DFT results

Crystal; Space group; System; Method; Result
Zr3W3C5; Cm; +1% (001) biaxial strain; r2SCAN meta-GGA; "density of states within about 0.4 eV of the Fermi level 0.366 states/eV per atom; energy relative to the unstrained cell 3.297 meV/atom; mean in-plane stress, positive in tension 4.318 GPa"
HfZrPt12In2; I4/mmm; +3% (110) biaxial strain; HSE12s; "density of states within about 0.4 eV of the Fermi level 0.362 states/eV per atom; energy relative to the unstrained cell 18.58 meV/atom; mean in-plane stress, positive in tension 6.017 GPa"
BaZnGa2Ge; F222; chemically ordered, I-4m2; optB88-vdW; density of states within about 0.4 eV of the Fermi level 0.326 states/eV per atom
In3B5N5As3; P3m1; -; OFR2; density of states within about 0.4 eV of the Fermi level 0.317 states/eV per atom
W3GaC2; P63/mmc; at 4 GPa; AM05; density of states within about 0.4 eV of the Fermi level 0.590 states/eV per atom
ZrSn3S7Te; P3m1; -; r²SCAN+rVV10; density of states within about 0.4 eV of the Fermi level 0.170 states/eV per atom
TiRuO4; C2/m; -; GGA-PBEsol; "density of states within about 0.4 eV of the Fermi level 0.503 states/eV per atom; spin polarisation near the Fermi level -45.19 %; largest spin moment on one atom 0.948 μB"
Cu2ZrTe3; P21/m; -; rVV10; "density of states within about 0.4 eV of the Fermi level 0.183 states/eV per atom; shear modulus (Hill average) 13.00 GPa; Young's modulus (Hill average) 33.84 GPa; Poisson's ratio (Hill average) 0.302"